First-principles data

Compound; Space group; Functional; Result
CrPt6Ag; P4/mmm; r2SCAN meta-GGA; largest local spin moment inside an integration sphere 2.92 Bohr magnetons
Fe2PdO5; C2/c, No. 15; r2SCAN+U shifted to the HSE06 gap; "computed blueshift of the absorption onset from the bandgap 0.19 eV; energy at which direct absorption first reaches 10 per micrometre 2.83 eV; α_dir(589 nm) 1.0 per μm; ideal solar cell efficiency for a 0.5 μm thick absorber with direct absorption only 17.9 %"